According to r²SCAN, an Ir_Ag center in orthorhombic AgCu2PS4 [Pmn21, #31] (on 1 of 4 sublattice sites) has a total magnetization of the cell of 2 Bohr magnetons and a highest spin moment of any atom of 0.816 Bohr magnetons.
According to GGA-PBEsol, Sn2Ge2Si3 [P1] has an a of 4.105 Å, a lattice parameter b of 7.104 Å and a length of lattice vector c of 12.35 Å.
According to GGA-PBEsol, N substituting for Se (site 1 of 2) in Y4AsSe3 [I4/mmm] (1 in 12) has a DOS within ~0.4 eV of EF of 0.381 states/eV per atom.
At the r²SCAN level, Ge substituting for Nb in fergusonite LaNbO4 [C2/c] (1 in 4) shows an average of the 4 shortest interatomic distances from the doping site of 1.778 Å.
According to r²SCAN, trigonal AuAg3In2 [P3m1, #156] has a DOS within ~0.4 eV of EF of 0.304 states/eV per atom.
According to HSE06+D3(BJ), an O_i^{0} center in monoclinic In7GaSe7S [Pm, #6] (32-atom host supercell) has a calculated max. energy gap near EF of 1.399 eV and a calculated occupied-unoccupied gap of 1.399 eV.
At the r²SCAN level, Al4PAsSb2 [Amm2] shows a bulk modulus B0 of 67 GPa.
According to r2SCAN+rVV10, a Zn_Hf^{0} center in tetragonal ZnHfN2 [I-42d, #122] (32-atom host supercell) has a total magnetization of the cell of 2 Bohr magnetons and a highest spin moment of any atom of 0.288 Bohr magnetons.